DFT results

When Si replacing As in ordered Ga0.5Al0.5As0.5Sb0.5 [P-4m2, tetragonal] (1 in 8) is calculated with PBEsol, the calculated largest gap near E_F is 0.356 eV and the calculated occupied-unoccupied gap is 0.000 eV. We ran Stillinger-Weber (force field) on ZnCd5Se3Te2S [Pm, monoclinic] and found that its bulk elastic modulus is 53 GPa.